DFT results

Q: What does PET-OMat-S (machine-learned potential) give for RhTeS2 (space group C2/m)?
A: The heat of formation is -0.3 eV/atom.